DFT results

Calculations on TiIrCoCu (F-43m, cubic) with LDA yield a density of states N(E) averaged over approximately EF ± 0.2 eV of 1.321 states/eV per atom, a ⟨vF⟩ of 2.034 10⁵ m/s, a degree of spin polarisation around EF of -13.77 % and a largest on-site spin moment of 0.187 μB. Calculations on Zr3PdNiCuAl3 (P-6, hexagonal) (+0.75% biaxial strain in the (11-20) plane) with PBEsol yield a density of states N(E) averaged over approximately EF ± 0.2 eV of 0.614 states/eV per atom, a strain energy per atom of 1.304 meV per atom and an average in-plane stress (σxx + σyy)/2 (tensile > 0) of 1.595 GPa.